ZrLi₂Rb₂Te₄ (C2), neutral Te vacancy defect (v_Te), relative to the pure elements, supercell of 36 atoms
functional: PBEsol
E_form: 3.5 eV

Sn₃CdTe₄ (P4/mmm)
functional: LDA
remark: doubtful
near-Fermi-level density of states (DOS, window half-width ≈ 0.4 eV): 0.212 states/eV per atom

YHf2Ni9 (C2/m), neutral Ni vacancy (site 2 of 3), 36-atom cell
functional: HSE06
near-Fermi-level density of states (DOS, window half-width ≈ 0.4 eV): 0.548 states/eV per atom

La₄H₁₁F (Cm)
functional: r2SCAN
electron effective mass: 0.67 mₑ

Cu2HgBr3I (P1), neutral Cu vacancy (site 1 of 2), 35-atom cell
functional: r2SCAN
average outward displacement of the defect's nearest neighbors: -0.001 Å
maximum host-atom displacement: 0.252 Å

W₄MoNbCN₅ (Pm)
functional: PBEsol
cell volume per atom: 10 Å3/atom

AgCuTl2Cl6 (I4/mmm), Ga substituting for Tl, 1 in 8
functional: HSE06
near-Fermi-level density of states (DOS, window half-width ≈ 0.4 eV): 0.205 states/eV per atom

CuAg₉ (P4/m), (110) slab, thickness t = 9.0 Å
functional: HISS
near-Fermi-level density of states (DOS, window half-width ≈ 0.2 eV): 0.272 states/eV per atom

AlAgZr (P31m), neutral native Ag interstitial (Agᵢ), 27-site supercell
functional: MS-B86bl
near-Fermi-level density of states (DOS, window half-width ≈ 0.4 eV): 0.561 states/eV per atom

CsCl-type InPd, substitutional Fe impurity at the Pd site (Fe_Pd), 6.25% Fe substitution
functional: r2SCAN
remark: doubtful
net μ_spin per cell: 2.635 μB

WV (Imma), (001) slab, thickness t = 13.0 Å
functional: PBEsol
γ_surf: 3.2 J/m2

ZrSnO₃ (R-3)
functional: LDA
hole effective mass (harmonic mean over directions): 0.569 mₑ

V₃Nb₅C₃N₅ (P3m1), substitutional Hf impurity at the Nb site (Hf_Nb) (site 1 of 5), 5% Hf substitution
functional: r2SCAN
near-Fermi-level density of states (DOS, window half-width ≈ 0.4 eV): 0.514 states/eV per atom

AlScN₂, thin (001)-oriented layer, ≈8-Å-thick layer, film plane {100} in the underlying cubic frame, outermost Sc exchanged for Ga
functional: HSE12
electron affinity: 3.4 eV

NiPdCoFe (P4mm), (110) slab, thickness t = 3.6 Å
functional: HSE06
near-Fermi-level density of states (DOS, window half-width ≈ 0.2 eV): 0.215 states/eV per atom
max. atomic spin moment m_s: 3.457 μB

NbBC (P-6m2)
functional: HISS
theoretical bandgap: 0.0 eV